Computed values

HgS2W (No. 187) by r2SCAN+rVV10 -> density 9.33 g/cm³, energy above competing phases 17 meV/atom, cohesive energy 4.49 eV/atom
As3Cd3Cu9S13Sn (No. 146) by r2SCAN -> net magnetic moment 0.00 μB per atom
FeCoBe6 (Fm-3m) by r2SCAN -> largest atomic moment 2.08 μB, magnetisation 0.61 T, size of the spin polarisation at Fermi level 14 %, lead of parallel spins over the best other order 16.9 meV per magnetic atom
Mo3Se2Te2Zn (No. 1) by r2SCANh -> calculated band gap 1.32 eV
AsInSe3 (No. 12) by r2SCAN+rVV10 -> formation energy -0.40 eV per atom
AlAuLi2Sb2 (No. 122) by HSE06 -> formation energy -0.44 eV per atom
Co2FeGe2 (No. 51) by PBEsol -> mean spin polarisation of a current that phonons alone scatter 35 %, largest spin polarisation along any direction of a current that phonons alone scatter 51 %, size of the mean spin polarisation of a current that phonons alone scatter 35 %, phonon-limited resistivity at 300 K along the best direction 13.44 μΩ cm
beta-tantalum metal (310) (No. 136) by r2SCAN -> surface energy 2.79 J/m² [experiment: Ta (bcc, Im-3m): mean surface energy = 2.8 J/m²]
Br2CNTaTi (No. 25) by r2SCAN -> density 5.72 g/cm³, energy above competing phases 173 meV/atom, cohesive energy 5.68 eV/atom, states at Fermi level 0.01 per eV per atom
InMoO3 (No. 161), temperature: 300 by Boltzmann equation in the hybrid HSE06 -> mean width of the phonons, as a share of their frequency, at 300 K by the Boltzmann equation in HSE06 1.40 %, share of the lattice thermal conductivity that is tunnelling between modes at 300 K by the Boltzmann equation in HSE06 1.67 %
B4NbSc (No. 71) by r2SCAN -> phonon-limited resistivity at 300 K along the best direction in r2SCAN 7.61 μΩ cm, ratio of the highest to the lowest resistivity by direction in r2SCAN 1.10, phonon-limited resistivity at 77 K by Ziman's formula in r2SCAN 0.41 μΩ cm, rise of the phonon-limited resistivity with temperature at 300 K in r2SCAN 0.511 % per K, Drude lifetime of the electrons at 300 K in r2SCAN 34.1 fs, plasma energy in r2SCAN 4.24 eV
LuS2 (201) (No. 14) by r2SCAN+rVV10 -> surface energy 0.89 J/m²
Cu2ZnSiTe2S2 (C2) by r2SCANh -> static dielectric constant 10.1
Cr3Fe2Li4O16V3 (No. 8) by r2SCAN+U -> net magnetic moment 0.04 μB per atom
PrPd2In (Fm-3m) by r2SCAN+rVV10, for the best-conducting or the mean polarisation (remark: above a zero of ε1 at 2.33 eV that is too damped to count) -> energy of the lowest plasmon for the best-conducting or the mean polarisation 11.98 eV
B4RuW (20-21) (No. 187) by r2SCAN -> surface energy 2.91 J/m²
scandium(III) selenide (Sc2Se3) (No. 70), temperature: 900, bands: hse06, carriers: electrons, doping: 19 by strained cells' stresses (r2SCAN) -> longitudinal modulus, as AMSET was given it 99 GPa
C4Ti3W (No. 194) by r2SCAN -> density 7.70 g/cm³, energy above competing phases 3 meV/atom, cohesive energy 7.36 eV/atom, states at Fermi level 0.06 per eV per atom
Ba3O6RuTi (No. 167) by HSE06 -> strength of the strongest infrared line in HSE06 2215 km/mol per formula unit, strength per volume of all the infrared lines in HSE06 54.85 km/mol per Å³, share of the strongest infrared line in the strength of all, in HSE06 25 %, highest vibration at Γ, without the longitudinal shift, in HSE06 613 cm⁻¹
AlGa3Se3Te (No. 1) by r2SCAN+D4 -> density 4.66 g/cm³, energy above competing phases 35 meV/atom
Sb2Te (P-3m1) by r2SCAN+D4 -> net magnetic moment 0.00 μB per atom
NTc2 (0001) (No. 194) by r2SCAN -> surface energy 1.63 J/m²
Cr2Ga3O12Y3 (No. 230) by r2SCAN -> density 5.54 g/cm³, energy above competing phases -12 meV/atom, cohesive energy 6.01 eV/atom
Ba3K2O15Ta2W2 (No. 164) by r2SCAN -> formation energy -2.92 eV per atom